With MACE-MPA-0 (machine-learned potential), we obtain for rhombohedral Mg₂PBr (space group R3̄m) a GH of 18.34 GPa, a Young's modulus E in the Hill approximation of 48.90 GPa, a C11 of 100.7 GPa, a C12 of 36.01 GPa, a C13 of 21.67 GPa and a C33 of 83.76 GPa.
Calculations on SrZrO3 (space group Pm-3m) (on the lattice of SrTiO3) with GW (G0W0@PBE) yield a calculated Eg (direct) of 5.231 eV.